Relaxed structures from a DFT study of interstitial H at the (110) twin boundary in monoclinic HfO2

They can include metastable forms and reference structures, such as a clean host or a free molecule. Learned potentials proposed many of the starting structures, and made any amorphous part.

A periodic cell (HHf108O216, charge +1), relaxed in r2SCAN:
325
Lattice="9.7484 7.2311 0 -6.1364 7.2311 0 0 0 32.7046" pbc="T T T"
O 0.608 4.579 1.246
O 5.902 4.579 1.243
O 5.059 11.813 1.245
Hf 1.654 2.894 1.522
Hf 0.811 10.126 1.521
Hf 6.103 10.128 1.529
O -2.002 4.304 1.595
O 3.295 4.3 1.593
O -2.442 7.937 1.612
O 2.852 7.937 1.613
O 8.151 7.93 1.612
O 2.452 11.534 1.592
Hf -4.076 6.516 1.679
Hf 1.218 6.516 1.679
Hf 6.515 6.514 1.679
O 1.01 0.967 1.947
O 0.167 8.199 1.947
O 5.464 8.197 1.947
O -2.933 6.139 3.336
O -0.274 6.077 3.312
O 2.362 6.138 3.334
O 5.021 6.076 3.312
O 7.656 6.137 3.336
O 4.18 13.308 3.313
Hf -1.431 7.843 3.425
Hf 3.865 7.842 3.425
Hf 9.16 7.842 3.426
O 2.165 3.052 3.482
O 1.324 10.284 3.481
O 6.621 10.282 3.484
Hf 3.754 4.41 3.648
Hf 2.912 11.641 3.648
O -0.454 2.685 3.683
Hf -1.54 4.411 3.65
O -1.295 9.916 3.683
O 4.002 9.917 3.678
O 1.015 0.866 4.83
O 0.173 8.097 4.83
O 5.468 8.097 4.83
Hf -4.143 6.344 5.049
Hf 1.152 6.344 5.048
Hf 6.447 6.344 5.049
Hf 1.119 2.877 5.212
Hf 0.278 10.108 5.211
Hf 5.572 10.108 5.212
O -2.444 7.641 5.255
O 2.85 7.641 5.253
O 8.145 7.641 5.254
O -2.727 4.596 5.441
O -0.096 4.611 5.402
O 2.567 4.595 5.44
O 5.198 4.61 5.403
O 1.726 11.826 5.44
O 4.357 11.841 5.402
O -0.264 2.413 6.897
O 2.384 2.461 6.864
O -1.106 9.644 6.897
O 4.189 9.644 6.896
O 1.543 9.692 6.863
O 6.838 9.692 6.862
O 1.235 6.709 7.05
Hf -1.471 4.179 7.112
Hf 3.823 4.178 7.113
O -4.06 6.709 7.051
O 6.53 6.709 7.051
Hf 2.982 11.41 7.112
Hf -2.367 7.971 7.276
Hf 2.927 7.97 7.275
Hf 8.223 7.97 7.275
O -1.42 6.189 7.544
O 3.874 6.189 7.544
O 3.033 13.42 7.544
O 0.244 4.426 8.361
O 5.539 4.426 8.36
O 4.697 11.657 8.36
Hf 1.173 2.638 8.628
Hf 0.331 9.868 8.626
Hf 5.627 9.868 8.624
Hf -5.018 6.432 8.82
Hf 0.276 6.432 8.82
Hf 5.571 6.432 8.819
O -2.402 3.875 8.902
O 2.893 3.874 8.904
O 2.05 11.106 8.902
O -0.098 0.968 9.029
O -0.94 8.199 9.03
O 4.356 8.199 9.028
O -3.588 8.154 9.069
O 1.707 8.153 9.068
O 7.003 8.155 9.068
O 4.191 5.949 10.522
O -3.75 5.997 10.478
O -1.103 5.95 10.522
O 1.544 5.994 10.477
O 6.839 5.995 10.475
O 3.351 13.182 10.522
O 1.2 3.042 10.644
O 0.358 10.274 10.642
O 5.655 10.275 10.639
Hf -2.319 7.716 10.715
Hf 2.976 7.715 10.712
Hf 8.271 7.717 10.713
Hf -2.374 4.28 10.908
Hf 2.919 4.279 10.911
Hf 2.077 11.512 10.907
O -1.446 2.492 11.189
O -2.288 9.722 11.189
O 3.008 9.723 11.183
O 0.211 0.727 12.015
O -0.63 7.958 12.014
O 4.665 7.958 12.01
Hf -4.972 6.178 12.261
Hf 0.322 6.177 12.259
Hf 5.616 6.177 12.259
Hf 0.27 2.739 12.426
Hf -0.572 9.971 12.424
Hf 4.724 9.972 12.413
O -3.286 7.448 12.493
O 2.009 7.447 12.488
O 7.304 7.445 12.487
O -3.583 4.46 12.68
O -0.935 4.504 12.654
O 1.71 4.456 12.684
O 4.358 4.503 12.655
O 0.87 11.69 12.68
O 3.518 11.735 12.651
O 1.524 2.327 14.113
O 3.35 9.545 14.145
O 0.684 9.562 14.107
O 5.982 9.56 14.094
O -1.104 2.316 14.155
O -1.946 9.545 14.155
Hf -2.32 4.045 14.325
Hf 2.971 4.042 14.329
O -4.886 6.497 14.294
O 0.409 6.496 14.291
O 5.704 6.495 14.289
Hf 2.131 11.276 14.322
Hf -3.196 7.804 14.486
Hf 2.099 7.803 14.478
Hf 7.401 7.802 14.479
O -2.207 6.056 14.714
O 3.085 6.053 14.713
O 2.251 13.286 14.709
Hf 0.343 2.511 15.901
O -0.758 4.23 15.899
O 4.532 4.229 15.901
Hf -0.5 9.743 15.894
Hf 4.8 9.739 15.86
O 3.692 11.457 15.895
O 1.923 3.872 16.071
Hf -0.612 6.309 16.111
Hf 4.684 6.309 16.11
O 1.072 11.12 16.057
O 6.375 11.108 16.061
Hf 3.844 13.538 16.114
O -4.405 8.008 16.205
O 0.886 8.016 16.189
O 6.186 8.015 16.183
O -1.768 8.074 16.236
O 3.527 8.076 16.227
O 8.825 8.075 16.233
O -2.213 5.952 17.596
O 3.074 5.955 17.588
O 2.228 13.198 17.583
Hf 2.028 7.631 17.836
Hf 7.324 7.654 17.843
O -4.899 6.228 17.947
O 0.386 6.263 17.944
O 5.674 6.264 17.942
Hf -3.254 7.641 17.852
O 5.301 9.811 17.925
O 0.844 2.595 17.973
Hf -2.818 4.022 18.015
Hf 2.484 4.013 18.018
O 0.003 9.838 17.96
Hf 1.619 11.272 18.002
O -1.766 2.344 18.308
O -2.605 9.56 18.315
O 2.683 9.574 18.281
Hf 4.234 9.919 19.644
O 3.126 11.707 19.636
O 1.339 4.405 19.677
O -1.316 4.482 19.677
O 3.971 4.475 19.666
O 0.485 11.643 19.674
O 5.795 11.568 19.707
Hf -0.172 2.708 19.768
O -3.714 7.437 19.83
O 6.884 7.441 19.821
O 1.598 7.464 19.82
Hf -1.01 9.939 19.767
Hf -0.028 6.145 19.993
Hf 5.251 6.137 19.995
Hf 4.408 13.367 19.985
O -0.255 0.642 20.093
O -1.095 7.874 20.079
O 4.223 7.905 20.089
O -1.857 2.439 21.159
O -2.633 9.677 21.169
O 2.674 9.692 21.159
Hf 2.541 4.212 21.401
Hf -2.688 4.255 21.419
Hf 1.678 11.432 21.396
O 0.814 2.931 21.612
Hf -2.7 7.684 21.57
Hf 2.594 7.684 21.575
Hf 7.89 7.656 21.57
O -0.012 10.153 21.612
O 5.159 10.273 21.694
O -4.153 5.91 21.798
O -1.484 5.934 21.767
O 3.802 5.944 21.753
O 1.142 5.958 21.795
O 6.435 5.958 21.803
O 2.97 13.131 21.753
H 4.542 10.978 21.962
O -0.48 0.883 23.245
O -3.978 8.071 23.209
O -1.322 8.131 23.249
O 1.327 8.087 23.219
O 6.611 8.107 23.22
O 3.978 8.144 23.273
O -2.821 3.794 23.419
O 2.473 3.824 23.399
O 1.629 11.063 23.402
Hf -0.108 6.37 23.477
Hf 5.17 6.352 23.473
Hf 4.343 13.589 23.474
Hf 0.775 2.574 23.633
Hf -0.064 9.804 23.638
Hf 5.266 9.731 23.81
O -0.163 4.36 23.904
O 5.127 4.355 23.904
O 4.29 11.544 23.871
O -1.834 6.115 24.709
O 3.45 6.109 24.704
O 2.627 13.329 24.708
Hf -2.766 7.902 24.994
Hf 2.523 7.892 25.004
Hf 7.848 7.884 25.003
Hf -1.852 4.118 25.196
Hf 3.424 4.102 25.188
Hf 2.585 11.329 25.188
O -4.484 6.654 25.255
O 0.81 6.672 25.264
O 6.102 6.685 25.255
O -0.647 2.338 25.37
O 1.998 2.383 25.421
O -1.49 9.571 25.377
O 1.166 9.618 25.426
O 3.822 9.563 25.415
O 6.473 9.603 25.489
O -3.135 4.545 26.843
O 2.158 4.543 26.831
O 1.315 11.776 26.826
O -0.485 4.588 26.874
O 4.806 4.591 26.87
O 3.963 11.817 26.875
O -2.796 7.497 26.997
O 2.503 7.497 27.007
O 7.808 7.479 26.997
Hf 0.728 2.819 27.083
Hf -0.117 10.053 27.083
Hf 5.18 10.06 27.14
Hf -4.514 6.259 27.28
Hf 0.78 6.259 27.285
Hf 6.072 6.259 27.277
O 0.692 0.815 27.538
O -0.15 8.047 27.539
O 5.151 8.048 27.557
O -0.975 2.578 28.355
O -1.813 9.811 28.357
O 3.485 9.813 28.383
Hf -1.915 4.362 28.643
Hf 3.373 4.358 28.633
Hf 2.526 11.596 28.636
O 1.681 3.095 28.849
Hf -1.867 7.8 28.798
Hf 3.428 7.794 28.808
Hf 8.725 7.8 28.802
O 0.841 10.328 28.848
O 6.145 10.332 28.875
O -0.66 6.035 29.004
O 4.632 6.031 29.005
O -3.307 6.083 29.041
O 1.986 6.082 29.042
O 7.279 6.084 29.038
O 3.793 13.264 29.004
O 0.348 0.994 30.498
O -3.124 8.212 30.467
O -0.494 8.225 30.498
O 2.17 8.21 30.471
O 4.802 8.225 30.506
O 7.467 8.212 30.47
O 3.284 4.035 30.649
O -2.008 4.038 30.66
Hf -4.573 6.494 30.7
Hf 0.72 6.495 30.703
Hf 6.015 6.493 30.701
O 2.439 11.273 30.651
Hf 1.588 2.734 30.856
Hf 0.745 9.966 30.856
Hf 6.043 9.963 30.876
O 0.605 4.484 31.066
O 5.898 4.483 31.064
O 5.058 11.714 31.069
O -0.847 6.309 32.239
O 4.445 6.306 32.236
O 3.604 13.539 32.236
Hf -1.949 8.027 32.27
Hf 3.346 8.026 32.274
Hf 8.642 8.025 32.273
O -3.528 6.661 32.425
O 1.767 6.659 32.427
O 7.061 6.66 32.425
Hf -0.993 4.229 32.493
Hf 4.299 4.228 32.487
Hf 3.456 11.461 32.488
O 0.16 2.464 32.583
O 2.795 2.525 32.561
O -0.682 9.695 32.582
O 4.612 9.696 32.589
O 1.953 9.758 32.561
O 7.249 9.755 32.572

A periodic cell (HHf108O216, charge +1), relaxed in r2SCAN:
325
Lattice="9.7484 7.2311 0 -6.1364 7.2311 0 0 0 32.7046" pbc="T T T"
O 1.232 2.759 0.237
O 0.391 9.991 0.238
O 5.686 9.991 0.238
O 0.762 0.698 1.625
O -0.08 7.931 1.624
O 5.215 7.931 1.625
Hf -0.386 2.455 1.681
O -2.733 7.981 1.666
O 2.562 7.983 1.665
O 7.857 7.981 1.665
Hf -1.228 9.687 1.683
Hf 4.066 9.688 1.682
O -0.131 4.57 1.778
O 5.163 4.569 1.781
O -2.83 4.802 1.76
O 2.466 4.801 1.758
O 4.322 11.801 1.78
O 1.624 12.033 1.76
Hf -1.333 6.249 1.869
Hf 3.963 6.248 1.868
Hf 3.121 13.479 1.871
O 1.19 2.711 3.138
O 0.349 9.942 3.139
O 5.643 9.942 3.139
Hf -3.934 8.207 3.346
Hf 1.361 8.207 3.345
Hf 6.655 8.207 3.344
O -1.415 2.321 3.518
Hf -3.915 4.717 3.481
Hf 1.38 4.717 3.476
O -2.256 9.551 3.521
O 3.038 9.553 3.52
Hf 0.539 11.947 3.482
O -5.14 6.42 3.66
O -2.468 6.421 3.689
O 0.155 6.42 3.657
O 2.827 6.421 3.687
O 5.451 6.42 3.658
O 8.122 6.42 3.689
O -2.671 4.32 5.146
O 2.625 4.319 5.14
O 1.782 11.551 5.147
O -0.019 4.269 5.173
O 5.277 4.268 5.177
O 4.435 11.501 5.178
O -3.784 8.535 5.345
O 1.511 8.535 5.343
O 6.806 8.535 5.342
Hf -1.219 6.032 5.377
Hf 4.078 6.032 5.376
Hf 3.234 13.262 5.38
Hf -1.272 2.593 5.546
Hf 3.18 9.824 5.549
Hf -2.113 9.823 5.55
O -0.3 0.821 5.783
O -1.139 8.054 5.78
O 4.155 8.053 5.781
O -4.809 6.281 6.649
O 0.489 6.28 6.644
O 5.784 6.281 6.645
Hf 1.427 4.497 6.895
Hf 0.583 11.73 6.912
Hf 5.877 11.73 6.909
Hf 1.374 1.058 7.108
Hf 0.533 8.289 7.106
Hf 5.828 8.289 7.104
O -2.155 5.748 7.176
O 3.149 5.74 7.175
O 2.303 12.971 7.181
O 0.162 2.82 7.303
O 2.811 2.779 7.349
O 1.969 10.011 7.349
O 7.264 10.01 7.346
O -0.682 10.051 7.311
O 4.614 10.05 7.309
O -0.001 0.577 8.804
O -0.842 7.81 8.801
O 4.455 7.806 8.805
O -3.492 7.864 8.772
O 1.808 7.858 8.763
O 7.101 7.857 8.761
O -3.831 4.909 8.927
O 1.469 4.912 8.908
O 0.619 12.139 8.93
Hf -1.216 2.34 8.998
Hf -2.056 9.577 9.01
Hf 3.24 9.577 9.005
Hf -2.115 6.143 9.187
Hf 3.19 6.139 9.188
Hf 2.343 13.369 9.192
O 4.109 4.348 9.487
O -1.18 4.352 9.46
O 3.271 11.582 9.481
O 0.507 2.593 10.26
O -0.337 9.822 10.274
O 4.957 9.821 10.271
Hf 0.601 8.041 10.547
Hf 5.892 8.038 10.545
Hf -4.696 8.047 10.559
Hf 0.545 4.603 10.668
Hf 5.841 4.595 10.718
Hf 4.997 11.828 10.713
O -2.976 9.271 10.815
O 2.31 9.279 10.8
O 7.604 9.278 10.793
O -0.666 6.365 10.931
O 4.632 6.363 10.946
O 3.793 13.602 10.942
O -3.317 6.32 10.975
O 1.981 6.314 10.968
O 7.276 6.314 10.974
O -0.825 4.133 12.398
O -3.481 4.166 12.383
O 1.815 4.156 12.35
O 0.969 11.394 12.394
O 3.626 11.376 12.433
O 4.463 4.138 12.451
O 1.502 1.197 12.598
Hf -2.046 5.895 12.607
Hf 3.261 5.902 12.621
O 0.665 8.398 12.578
O 5.957 8.4 12.576
Hf 2.417 13.13 12.617
Hf 3.224 2.421 12.825
Hf 2.373 9.666 12.808
Hf 7.659 9.651 12.801
O -1.954 7.894 13.057
O 3.333 7.902 13.051
O 8.634 7.906 13.052
Hf 0.591 4.337 14.019
O -0.403 6.082 14.029
O 4.04 13.344 14.049
O 4.863 6.106 14.06
Hf -0.234 11.59 14.171
Hf 5.06 11.59 14.164
Hf 0.537 0.919 14.421
O -3.052 5.678 14.358
O 2.204 5.66 14.366
O 7.522 5.701 14.357
Hf -0.281 8.133 14.4
Hf 4.995 8.157 14.405
O -0.632 2.708 14.542
O 3.818 9.923 14.549
O 2.032 2.656 14.616
O 1.185 9.849 14.577
O -1.457 9.897 14.566
O 6.478 9.857 14.564
O -1.776 7.729 15.949
O 3.48 7.795 15.939
O 8.768 7.808 15.966
O 0.852 4.441 16.226
O 0.851 7.845 16.167
O -4.45 7.893 16.174
O 6.103 7.905 16.182
Hf 2.37 9.482 16.23
Hf 7.638 9.476 16.232
O 0.041 11.806 16.212
O 5.339 11.786 16.213
H 1.218 3.55 16.252
Hf -2.757 5.921 16.343
Hf 2.59 5.999 16.328
Hf 7.843 5.954 16.339
Hf -2.836 9.418 16.256
O -1.724 4.23 16.617
O 3.538 4.234 16.573
O 2.728 11.468 16.581
Hf 5.193 4.525 18.02
O 1.386 6.149 17.991
O -3.901 6.217 18.031
O 6.698 6.223 18.029
O -1.267 6.269 18.033
O 4.048 6.277 17.971
O -1.219 9.618 17.991
Hf 4.356 11.749 18.035
O 3.208 13.499 17.986
O 2.332 2.188 18.083
O -0.353 2.419 18.109
O 1.483 9.408 18.086
O 6.796 9.414 18.109
O 4.083 9.627 18.067
Hf 0.847 0.72 18.186
Hf -0.168 4.526 18.168
Hf 0.009 7.948 18.165
Hf 5.31 7.959 18.201
O -1.695 4.261 19.538
O 3.615 4.258 19.467
O 2.776 11.479 19.476
Hf -2.722 6.021 19.724
Hf 2.596 5.992 19.702
Hf 7.901 5.98 19.701
Hf -2.744 9.498 19.846
Hf 2.568 9.48 19.83
Hf -1.893 2.232 19.861
O 0.926 4.637 19.899
O 6.22 4.626 19.853
O 5.377 11.875 19.872
O -4.18 7.794 20.015
O -1.508 7.825 19.988
O 1.116 7.764 19.991
O 3.793 7.787 19.985
O 6.416 7.79 20.029
O 9.087 7.786 19.994
O 2.176 2.65 21.491
O -0.475 2.701 21.524
O -1.322 9.94 21.512
O 1.332 9.864 21.475
O 3.974 9.931 21.509
O 6.627 9.88 21.498
Hf 0.719 0.936 21.738
O -2.87 5.697 21.707
O 2.447 5.671 21.692
Hf -0.121 8.171 21.72
Hf 5.174 8.17 21.738
O 1.601 12.899 21.688
Hf 0.778 4.375 21.94
Hf -0.065 11.608 21.901
Hf 5.228 11.607 21.912
O -0.204 6.147 22.102
O 5.096 6.146 22.104
O 4.246 13.377 22.106
O -1.811 7.925 22.985
O 3.477 7.919 22.986
O 8.768 7.918 22.986
Hf -1.916 2.471 23.274
Hf -2.751 9.701 23.27
Hf 2.535 9.699 23.262
Hf -1.859 5.917 23.47
Hf 3.439 5.912 23.467
O -4.472 8.459 23.52
O 0.82 8.456 23.513
O 6.116 8.457 23.523
Hf 2.592 13.139 23.463
O -0.644 4.155 23.65
O 4.651 4.153 23.644
O 3.809 11.38 23.642
O -3.293 4.192 23.691
O 2.003 4.192 23.697
O 1.157 11.419 23.681
O -3.125 6.347 25.109
O 2.17 6.345 25.108
O 7.464 6.342 25.106
O -0.476 6.395 25.139
O 4.819 6.394 25.137
O 3.977 13.625 25.136
O -2.783 9.298 25.27
O 2.511 9.299 25.265
O 7.806 9.298 25.273
Hf 0.739 4.629 25.375
Hf 6.035 4.626 25.363
Hf 5.192 11.858 25.366
Hf -4.503 8.062 25.549
Hf 0.793 8.064 25.543
Hf 6.087 8.061 25.55
O 0.706 2.622 25.812
O -0.135 9.852 25.809
O 5.16 9.852 25.811
O -0.972 4.381 26.614
O 4.322 4.38 26.609
O 3.48 11.611 26.608
Hf -1.909 6.164 26.913
Hf 3.387 6.163 26.911
Hf 2.544 13.393 26.909
Hf -1.01 2.373 27.071
O -3.616 4.922 27.142
O 1.681 4.922 27.146
Hf -1.852 9.605 27.069
Hf 3.442 9.604 27.066
O 0.837 12.152 27.142
O 0.2 0.606 27.274
O -0.641 7.838 27.275
O 4.653 7.837 27.275
O -3.287 7.891 27.314
O 2.008 7.891 27.311
O 7.303 7.889 27.314
O -2.268 2.806 28.733
O 3.028 2.806 28.733
O 2.186 10.037 28.732
O 0.368 2.827 28.768
O -0.473 10.058 28.767
O 4.821 10.058 28.767
O -1.958 5.803 28.926
O 3.338 5.803 28.926
O 2.497 13.033 28.924
Hf -4.557 8.308 28.973
Hf 0.738 8.308 28.971
Hf 6.033 8.308 28.973
Hf -3.668 4.538 29.161
Hf 1.628 4.539 29.164
Hf 0.786 11.77 29.16
O -4.631 6.3 29.377
O 0.664 6.3 29.377
O 5.959 6.3 29.377
O -0.032 0.866 30.404
O -0.873 8.098 30.404
O 4.422 8.098 30.405
Hf -1.061 2.616 30.52
Hf -1.902 9.847 30.52
Hf 3.392 9.847 30.518
O -3.53 8.523 30.705
O 1.765 8.524 30.704
O 7.06 8.523 30.705
Hf -0.965 6.047 30.763
Hf 4.331 6.046 30.764
Hf 3.489 13.277 30.763
O -2.463 4.348 30.902
O 0.202 4.277 30.891
O 2.832 4.348 30.904
O 5.497 4.276 30.89
O 4.655 11.507 30.89
O 1.99 11.579 30.902
O -4.696 6.42 32.263
O 0.599 6.42 32.263
O 5.894 6.419 32.264
O -1.373 2.429 32.569
Hf -3.618 4.741 32.569
Hf 1.676 4.741 32.569
O -2.031 6.256 32.55
O 3.263 6.257 32.55
O -2.214 9.659 32.569
O 3.081 9.661 32.568
Hf 0.836 11.972 32.569
O 2.423 13.486 32.551
Hf -3.876 8.289 32.688
Hf 1.419 8.29 32.688
Hf 6.713 8.29 32.688

A periodic cell (HHf108O216, charge +1), relaxed in r2SCAN:
325
Lattice="9.7484 7.2311 0 -6.1364 7.2311 0 0 0 32.7046" pbc="T T T"
O -2.286 8.1 0.013
O 3.009 8.1 0.011
O 8.306 8.097 0.013
Hf -3.917 6.674 0.066
Hf 1.376 6.675 0.061
Hf 6.675 6.673 0.066
O 1.167 1.124 0.353
O 0.324 8.357 0.351
O 5.621 8.355 0.35
O -0.113 6.228 1.711
O 5.183 6.226 1.715
O -2.774 6.293 1.73
O 2.522 6.291 1.722
O 7.816 6.292 1.73
O 4.341 13.458 1.716
Hf -0.429 0.761 1.82
Hf -1.271 7.994 1.818
Hf 4.027 7.993 1.815
O 2.313 3.216 1.878
O 1.472 10.447 1.877
O 6.767 10.446 1.876
Hf -1.382 4.561 2.04
Hf 3.914 4.56 2.042
Hf 3.072 11.793 2.043
O -0.308 2.831 2.107
O -1.148 10.063 2.107
O 4.148 10.063 2.105
O 1.178 1.017 3.233
O 0.339 8.248 3.229
O 5.634 8.248 3.231
Hf -3.982 6.494 3.443
Hf 1.315 6.493 3.429
Hf 6.608 6.494 3.444
Hf 1.279 3.027 3.607
Hf 0.439 10.258 3.607
Hf 5.733 10.258 3.605
O -2.283 7.79 3.656
O 3.019 7.784 3.652
O 8.31 7.782 3.66
O -2.565 4.746 3.841
O 2.732 4.747 3.842
O 0.068 4.764 3.807
O 5.362 4.763 3.814
O 1.889 11.977 3.844
O 4.52 11.994 3.812
O -0.102 2.561 5.304
O 2.546 2.614 5.27
O -0.942 9.794 5.305
O 1.708 9.842 5.267
O 4.354 9.792 5.306
O 7.001 9.841 5.264
O 1.403 6.864 5.435
Hf -1.308 4.324 5.502
Hf 3.989 4.328 5.509
O -3.899 6.862 5.453
O 6.689 6.86 5.455
Hf 3.146 11.559 5.51
Hf -2.207 8.123 5.669
Hf 3.097 8.119 5.667
Hf 8.386 8.117 5.673
O -1.254 6.341 5.937
O 4.036 6.337 5.96
O 3.195 13.568 5.956
O 0.412 4.576 6.76
O 5.702 4.573 6.777
O 4.861 11.805 6.771
Hf 1.338 2.788 7.029
Hf 0.5 10.018 7.026
Hf 5.793 10.016 7.023
Hf -4.853 6.58 7.221
Hf 0.444 6.586 7.179
Hf 5.74 6.579 7.224
O -2.237 4.026 7.3
O 3.065 4.019 7.312
O 2.215 11.257 7.308
O 0.072 1.119 7.438
O -0.77 8.346 7.435
O 4.526 8.347 7.442
O -3.42 8.305 7.478
O 1.879 8.299 7.469
O 7.17 8.301 7.475
O -3.577 6.145 8.881
O -0.928 6.099 8.901
O 1.714 6.136 8.853
O 4.356 6.102 8.945
O 7.006 6.142 8.889
O 3.519 13.334 8.931
O 5.832 10.416 9.047
O 1.377 3.2 9.057
Hf -2.156 7.862 9.112
Hf 3.151 7.874 9.119
Hf 8.438 7.865 9.118
O 0.541 10.399 9.054
Hf -2.209 4.418 9.304
Hf 3.107 4.413 9.312
Hf 2.251 11.66 9.312
O -1.269 2.641 9.591
O -2.098 9.863 9.595
O 3.188 9.874 9.593
O 0.374 0.877 10.43
O 4.821 8.108 10.441
Hf 0.492 6.301 10.535
O -0.468 8.07 10.463
Hf -4.801 6.332 10.667
Hf 5.789 6.332 10.676
Hf 0.443 2.885 10.835
Hf -0.38 10.106 10.833
Hf 4.907 10.129 10.831
O -3.126 7.611 10.888
O 2.149 7.59 10.896
O 7.464 7.611 10.896
O -0.755 4.666 11.035
O -3.403 4.613 11.084
O 1.891 4.625 11.101
O 4.549 4.635 11.063
O 1.044 11.831 11.092
O 3.697 11.886 11.056
O 1.714 2.489 12.512
O 0.876 9.681 12.513
O 3.533 9.714 12.547
O 6.155 9.728 12.522
O -0.927 2.496 12.56
O -1.745 9.673 12.56
Hf -2.148 4.214 12.737
Hf 3.2 4.161 12.733
O 0.613 6.47 12.721
O -4.705 6.639 12.699
O 5.87 6.65 12.705
Hf 2.311 11.452 12.737
H 1.175 5.708 12.914
Hf -3.032 7.951 12.889
Hf 2.338 8.026 12.881
Hf 7.564 7.97 12.896
O -2.009 6.229 13.106
O 3.229 6.206 13.102
O 2.418 13.449 13.103
Hf 0.52 2.673 14.316
O -0.595 4.402 14.334
O 4.712 4.378 14.3
Hf -0.309 9.888 14.324
Hf 4.988 9.917 14.327
O 3.868 11.623 14.298
O 2.08 4.073 14.445
O -3.195 4.06 14.474
Hf 4.846 6.474 14.534
O 1.046 8.103 14.544
O 1.258 11.249 14.466
Hf 4.01 13.706 14.533
O -0.757 1.006 14.621
O -4.245 8.179 14.589
O 3.697 8.245 14.608
O 6.355 8.175 14.6
Hf -0.532 6.472 14.659
O -1.619 8.247 14.661
O -2.091 6.14 16.021
O 3.222 6.142 15.98
O 2.389 13.343 15.972
O 5.835 6.417 16.341
Hf -3.137 7.849 16.286
Hf 2.175 7.824 16.264
Hf 7.496 7.801 16.267
O 1.046 2.74 16.361
Hf -2.637 4.163 16.439
Hf 2.653 4.196 16.422
O -4.767 6.443 16.356
O 0.532 6.421 16.382
O 0.218 9.921 16.364
O 5.493 9.982 16.369
Hf 1.826 11.403 16.427
O -1.576 2.49 16.694
O -2.424 9.749 16.694
O 2.886 9.721 16.683
O 4.145 4.631 18.048
O -3.787 4.567 18.079
O -1.148 4.626 18.055
O 1.51 4.564 18.076
O 0.664 11.781 18.063
O 3.301 11.856 18.05
Hf 0.011 2.856 18.183
O 1.723 7.632 18.233
O 7.017 7.628 18.227
O -3.592 7.658 18.246
Hf -0.831 10.088 18.18
Hf 4.464 10.089 18.188
Hf -5.182 6.292 18.418
Hf 0.116 6.29 18.446
Hf 5.409 6.292 18.409
O -0.119 0.791 18.454
O -0.957 8.021 18.46
O 4.348 8.025 18.462
O -1.604 2.604 19.569
O -2.438 9.838 19.573
O 2.85 9.836 19.568
Hf -2.58 4.357 19.809
Hf 2.719 4.356 19.805
Hf 1.869 11.588 19.803
O 1.015 3.071 20.006
Hf -2.54 7.828 19.979
Hf 2.758 7.826 19.975
Hf 8.049 7.824 19.971
O 0.172 10.301 20.005
O 5.468 10.303 20.009
O 3.969 6.085 20.15
O 3.127 13.316 20.149
O -3.987 6.105 20.198
O -1.325 6.086 20.157
O 1.309 6.104 20.206
O 6.599 6.1 20.19
O -0.318 1.056 21.645
O -3.809 8.243 21.617
O 1.487 8.242 21.617
O 6.78 8.239 21.613
O -1.159 8.288 21.649
O 4.136 8.289 21.646
O -2.657 3.988 21.803
O 2.638 3.987 21.801
O 1.797 11.219 21.799
Hf -5.248 6.521 21.876
Hf 0.048 6.522 21.884
Hf 5.342 6.52 21.873
Hf 0.941 2.731 22.037
Hf 0.1 9.962 22.036
Hf 5.395 9.961 22.039
O -0.003 4.512 22.301
O 5.292 4.512 22.298
O 4.45 11.743 22.299
O -1.673 6.274 23.113
O 3.622 6.274 23.107
O 2.78 13.504 23.108
Hf -2.602 8.064 23.392
Hf 2.695 8.063 23.391
Hf 7.988 8.062 23.389
Hf -1.703 4.267 23.585
Hf 3.592 4.268 23.583
Hf 2.75 11.499 23.582
O -4.322 6.828 23.658
O 0.975 6.829 23.662
O 6.268 6.828 23.657
O -0.488 2.5 23.778
O 2.159 2.548 23.823
O -1.329 9.732 23.779
O 3.966 9.732 23.779
O 1.318 9.78 23.821
O 6.613 9.778 23.823
O -2.973 4.703 25.232
O 2.322 4.704 25.232
O 1.481 11.935 25.231
O -0.325 4.748 25.274
O 4.97 4.748 25.272
O 4.128 11.979 25.272
O -2.632 7.658 25.399
O 2.665 7.657 25.399
O 7.96 7.656 25.397
Hf 0.89 2.982 25.478
Hf 0.049 10.213 25.477
Hf 5.343 10.213 25.478
Hf -4.351 6.419 25.673
Hf 0.945 6.419 25.675
Hf 6.239 6.419 25.672
O 0.855 0.975 25.939
O 0.014 8.206 25.94
O 5.31 8.207 25.939
O -0.802 2.74 26.765
O -1.643 9.971 26.765
O 3.652 9.971 26.765
Hf -1.754 4.519 27.026
Hf 3.541 4.519 27.025
Hf 2.699 11.75 27.025
O 1.854 3.251 27.246
Hf -1.7 7.958 27.19
Hf 3.595 7.958 27.19
Hf 8.889 7.958 27.189
O 1.012 10.482 27.246
O 6.307 10.482 27.247
O -3.142 6.241 27.437
O -0.495 6.193 27.405
O 2.153 6.241 27.438
O 4.8 6.193 27.404
O 7.447 6.241 27.436
O 3.958 13.424 27.405
O 0.515 1.149 28.903
O -2.955 8.367 28.866
O -0.327 8.38 28.904
O 2.339 8.368 28.866
O 4.969 8.381 28.904
O 7.634 8.367 28.866
O 3.451 4.2 29.049
O 2.61 11.431 29.049
O -1.844 4.2 29.05
Hf -4.405 6.652 29.091
Hf 0.89 6.652 29.09
Hf 6.185 6.652 29.09
Hf 1.758 2.892 29.246
Hf 0.917 10.124 29.246
Hf 6.212 10.124 29.247
O 0.771 4.641 29.464
O 6.066 4.641 29.464
O 5.225 11.872 29.465
O -0.668 6.469 30.657
O 4.624 6.468 30.653
Hf -1.778 8.184 30.662
Hf 3.517 8.184 30.661
Hf 8.811 8.183 30.662
O 3.783 13.699 30.654
O -3.352 6.812 30.821
O 1.945 6.811 30.818
O 7.238 6.812 30.82
Hf -0.824 4.386 30.879
Hf 4.471 4.386 30.878
Hf 3.629 11.618 30.879
O 0.33 2.621 30.984
O 2.966 2.681 30.952
O -0.511 9.853 30.983
O 2.125 9.913 30.953
O 4.784 9.853 30.984
O 7.42 9.912 30.954
O 0.783 4.732 32.349
O 6.078 4.734 32.348
O 5.235 11.965 32.349
Hf 1.826 3.045 32.614
Hf 0.984 10.278 32.613
Hf 6.277 10.278 32.613
O -1.824 4.445 32.698
O 3.474 4.441 32.699
O 2.63 11.677 32.699
